Calculated properties

Crystal & Symmetry & Case & measured & Method & Remark & Result \\
\hline
Sn$_{3}$PbSi$_{4}$C$_{5}$Ge$_{3}$ & Pm, #6 & - & - & MACE-MPA-0 (machine-learned potential) & - & E$_{f}$ 0.46 eV atom⁻¹ \\
AgHgAsS3 & Cc & - & - & GGA-PBEsol & - & conduction-band effective mass 0.65 m₀ \\
HfO2 & P42/nmc & (100) surface, 3.6 Å film & - & revPBE & - & ionization potential 6.08 eV \\
IrCo$_{6}$ & C2/m, #12 & - & - & GGA-PBEsol & - & minimum interatomic distance 2.423 Å \\
tantalum pentoxide & Cmmm, #65 & (010) face, thickness t = 6.5 Å & Ta2O5 (phase not stated): electron affinity = 3.3 eV & vdW-DF-cx & - & electron affinity 3.71 eV \\
SnSiO$_{4}$ & Cmmm, #65 & neutral Sn$_{\mathrm{Si}}$, 24-atom supercell at +1.5% (010) epitaxial strain ({110} in tetragonal indexing), pure-element chemical potentials & - & GGA-PBEsol & doubtful & E$_{f}$ 2.70 eV \\
Ge3Sn3N8 & Pm & - & - & PBEsol+D3 & - & E$_{f}$ -0.03 eV atom⁻¹ \\
2H-ScCuO$_{2}$ & - & (11$\bar{2}$0) face, thickness t = 4.8 Å & - & GGA-PBE & - & electron affinity 2.12 eV \\
Cd$_{4}$SSe$_{2}$Te & Pm, #6 & neutral V$_{\mathrm{Cd}}$ (site 3 of 4), 32 atoms per supercell & - & DFT-LDA & doubtful: the moment doesn't fit the electron count, so bands are partly filled on this k-mesh & total magnetic moment per cell 0.518 μ_B; highest spin magnetic moment among all atomic sites 0.055 μ_B \\
diniobium carbide & - & (10$\bar{1}$0) slab, thickness ≈ 8 Å & - & GGA-PBE & - & electron work function 3.28 eV \\
BiSbTe$_{3}$ & R3m, #160 & freestanding sheet, 3-layer & - & PBEsol+D3(BJ) & - & hole effective mass m$_{h}$* harmonically averaged over directions 0.559 m₀ \\
Hf$_{2}$CN & R$\bar{3}$m, #166 & P$_{\mathrm{C}}$, P doping level: 12.5% & - & GGA-PBE & - & electronic density of states near the Fermi level (within about 0.4 eV) 0.232 states/eV per atom \\